Computed values

Si(OEt)4 adsorbed on TiN(111), with a full layer of O in the places of the next N, not dissociated, surface concentration 0.68E14 cm-2 by r²SCAN+rVV10 (remark: an idealized termination; a bond of the surface opens) → shortest adsorbate–surface O–Ti distance 2.12 angstrom, largest C-O bond length change, adsorbed minus free molecule 0.045 angstrom, largest Si-O bond length change, adsorbed minus free molecule 0.034 angstrom, largest Δd(C-C) on adsorption -0.010 angstrom